When Cu$_2$SnSiAs$_4$ (I-4, no. 82) is calculated with DFT (r2SCAN), the CIELAB lightness L* is 59, the CIELAB a* (+ red, − green) is 6, the CIELAB yellow-blue coordinate b* is -6 and the CIE 1976 a,b chroma is 8.
When CaSnSeS (Pmm2, no. 25) is calculated with r2SCAN+rVV10, the VB1–VB2 splitting is 2.82 eV.